(100) ordered Hg₀.₂₅Cd₀.₇₅Se surface (P4̄3m, #215)
functional: band alignment in G0W0 (on r2SCAN's bands)
G₀W₀ ionization energy (IE) of the lowest-energy facet: 6.36 eV
EA (G0W0): 5.23 eV